Calculated properties

| formula | symmetry | case | theory | result |
|---|---|---|---|---|
| VNi4Si5 | P3m1, trigonal | - | MACE-MPA-0 (machine-learned potential) | polycrystalline shear modulus in the Voigt-Reuss-Hill approximation 51.10 GPa; modulus of elasticity (Hill average) 138.2 GPa; c11 223.8 GPa; c12 154.1 GPa; c13 101.3 GPa; c33 241.6 GPa |
| LiAg2SbSe4 | P-42m | - | PET-OMat-S (machine-learned potential) | polycrystalline shear modulus in the Voigt-Reuss-Hill approximation 4.92 GPa; modulus of elasticity (Hill average) 12.66 GPa; c11 20.55 GPa; c12 7.71 GPa; c13 3.91 GPa; c33 17.67 GPa |
| BaAgNaSe2 | Cmme, orthorhombic | keeping the BaAgCuSe2 lattice | SevenNet-l3i5+D3(BJ) (machine-learned potential) | polycrystalline shear modulus in the Voigt-Reuss-Hill approximation 17.86 GPa; modulus of elasticity (Hill average) 48.97 GPa; Poisson's ratio (Voigt–Reuss–Hill average) 0.371; polycrystalline longitudinal sound velocity 3.813 km/s; transverse sound velocity vt of the polycrystalline aggregate 1.729 km/s; Debye temperature ΘD from the average sound velocity 202.1 K |
| SiGe | P-6m2 | - | MACE-MPA-0 (machine-learned potential) | polycrystalline shear modulus in the Voigt-Reuss-Hill approximation 46.70 GPa; modulus of elasticity (Hill average) 117.8 GPa; c11 146.1 GPa; c12 55.54 GPa; c13 41.03 GPa; c33 175.2 GPa |
| Pt2Pd3 | I4/mmm | - | EAM (force field) | polycrystalline shear modulus in the Voigt-Reuss-Hill approximation 62.22 GPa; modulus of elasticity (Hill average) 172.5 GPa; c11 355.9 GPa; c12 184.7 GPa; c13 225.2 GPa; c33 299.1 GPa |
| Sc3Cu2Ag3 | P-62m, hexagonal | - | SevenNet-l3i5 (machine-learned potential) | polycrystalline shear modulus in the Voigt-Reuss-Hill approximation 25.45 GPa; modulus of elasticity (Hill average) 69.04 GPa; c11 120.2 GPa; c12 69.67 GPa; c13 61.54 GPa; c33 99.52 GPa |
| Cd5S4Te | I-4, tetragonal | - | Stillinger-Weber (force field) | polycrystalline shear modulus in the Voigt-Reuss-Hill approximation 35.43 GPa; modulus of elasticity (Hill average) 88.01 GPa; c11 99.92 GPa; c12 33.28 GPa; c13 37.29 GPa; c33 96.33 GPa |
| MgCdSe2 | Amm2, orthorhombic | - | PET-MAD-S 1.6 (machine-learned potential) | polycrystalline shear modulus in the Voigt-Reuss-Hill approximation 9.33 GPa; modulus of elasticity (Hill average) 24.93 GPa; Poisson's ratio (Voigt–Reuss–Hill average) 0.337; polycrystalline longitudinal sound velocity 2.978 km/s; transverse sound velocity vt of the polycrystalline aggregate 1.478 km/s; Debye temperature ΘD from the average sound velocity 161.4 K |
| La2TaPt4Si3 | P-4m2, tetragonal | keeping the Ca2TaPt4Si3 lattice | PET-OMat-S (machine-learned potential) | polycrystalline shear modulus in the Voigt-Reuss-Hill approximation 52.44 GPa; modulus of elasticity (Hill average) 142.8 GPa; c11 233.2 GPa; c12 116.1 GPa; c13 157.9 GPa; c33 229.7 GPa |
| Sc6HfGeN | F-43m, cubic | - | PET-OMat-S (machine-learned potential) | polycrystalline shear modulus in the Voigt-Reuss-Hill approximation 32.03 GPa; modulus of elasticity (Hill average) 82.46 GPa; c11 92.97 GPa; c12 50.34 GPa; c44 42.09 GPa; Poisson's ratio (Voigt–Reuss–Hill average) 0.287 |
| Ba2ZnSeO6 | Fm-3m, cubic | - | MACE-MPA-0 (machine-learned potential) | polycrystalline shear modulus in the Voigt-Reuss-Hill approximation 41.80 GPa; modulus of elasticity (Hill average) 110.9 GPa; c11 124.8 GPa; c12 97.18 GPa; c44 83.90 GPa; Poisson's ratio (Voigt–Reuss–Hill average) 0.326 |
| TaNbCo3Cu | R3m, rhombohedral | - | MACE-MPA-0 (machine-learned potential) | polycrystalline shear modulus in the Voigt-Reuss-Hill approximation 77.90 GPa; modulus of elasticity (Hill average) 209.9 GPa; c11 361.0 GPa; c12 185.1 GPa; c13 160.0 GPa; c33 335.8 GPa |